{"formula": "Ti4CN(100) surface", "sg": "I-4m2, tetragonal", "case": "6.2 Å film", "xc": "DFT-PBE", "calculated band gap [eV]": 0.00}